DFT results

We ran r2SCAN on BaBe₂(BO₃)₂ (No. 70) and found that its density is 3.78 g/cc, its energy relative to competing phases is -12 meV atom⁻¹ and its E_coh per atom is 6.50 eV per atom.

We ran r2SCAN+rVV10 on Y₂ReAl₃ (No. 194) and found that its density is 6.36 g/cc, its energy relative to competing phases is -2 meV atom⁻¹, its E_coh per atom is 5.15 eV per atom and its DOS at the Fermi level is 0.39 per eV per atom.

We ran r2SCAN on YIr₂P (No. 141) and found that its density is 12.14 g/cc, its energy relative to competing phases is -9 meV atom⁻¹, its E_coh per atom is 6.54 eV per atom and its DOS at the Fermi level is 0.43 per eV per atom.

When LaMg₄Al₂ (No. 136) is calculated with r2SCAN, the density is 2.91 g/cc, the energy relative to competing phases is 66 meV atom⁻¹, the E_coh per atom is 2.73 eV per atom and the DOS at the Fermi level is 0.59 per eV per atom.

We ran r2SCAN+rVV10 on AgSbP₂Te₆ (No. 148) and found that its density is 5.74 g/cc, its energy relative to competing phases is 82 meV atom⁻¹ and its E_coh per atom is 2.78 eV per atom.

We ran r2SCAN+U on nickel orthosilicate olivine and found that its density is 4.89 g/cc and its energy relative to competing phases is -8 meV atom⁻¹. In the lab, it shows a density of 4.917 g/cm³ (olivine, X-ray density).

When La5B2N6 (C2/m) is calculated with r2SCAN, the density is 6.57 g/cc, the energy relative to competing phases is -7 meV atom⁻¹, the E_coh per atom is 6.21 eV per atom and the DOS at the Fermi level is 0.09 per eV per atom. In the lab, La5B2N6 (monoclinic) shows a density of 6.55 g/cm³ (X-ray density).

When ordered Hg₀.₇₅Zn₀.₂₅S (No. 215) is calculated with r2SCAN, the density is 6.81 g/cc, the energy relative to competing phases is 34 meV atom⁻¹ and the E_coh per atom is 2.23 eV per atom.

When calcium hexafluorosilicate (No. 225) is calculated with r2SCAN, the density is 2.48 g/cc, the energy relative to competing phases is -60 meV atom⁻¹ and the E_coh per atom is 5.27 eV per atom. Experimentally, CaSiF6 (tetragonal) has a density of 2.662 g/cm³.

When NaLuTi₂O₆ (No. 26) is calculated with r2SCAN, the density is 5.96 g/cc, the energy relative to competing phases is -25 meV atom⁻¹ and the E_coh per atom is 6.51 eV per atom.

When Zr₇OsPd₁₆Ga₈ (No. 225) is calculated with r2SCAN, the density is 9.87 g/cc, the energy relative to competing phases is 140 meV atom⁻¹, the E_coh per atom is 4.88 eV per atom and the DOS at the Fermi level is 0.65 per eV per atom.

When Ca₃Al₂P₄ (No. 15) is calculated with r2SCAN, the density is 2.47 g/cc, the energy relative to competing phases is -35 meV atom⁻¹ and the E_coh per atom is 4.19 eV per atom. As measured, it has a density of 2.474 g/cm³ (monoclinic, 200 K, calculated from X-ray cell).

We ran r2SCAN on Zn₂Zr₃O₈ (No. 186) and found that its density is 5.42 g/cc, its energy relative to competing phases is 169 meV atom⁻¹ and its E_coh per atom is 6.21 eV per atom.

We ran r2SCAN on Sr₂Mg₂As₃ (No. 12) and found that its density is 4.09 g/cc, its energy relative to competing phases is 29 meV atom⁻¹ and its E_coh per atom is 3.40 eV per atom.

When ditungsten boride (No. 140) is calculated with r2SCAN, the density is 17.09 g/cc, the energy relative to competing phases is -13 meV atom⁻¹, the E_coh per atom is 7.64 eV per atom and the DOS at the Fermi level is 0.54 per eV per atom. In experiments on it, the density is 17.13 g/cm³ (X-ray density).

We ran r2SCAN on Hf5N2 (C2/c) and found that its density is 13.26 g/cc, its energy relative to competing phases is 24 meV atom⁻¹, its E_coh per atom is 7.07 eV per atom and its DOS at the Fermi level is 0.56 per eV per atom.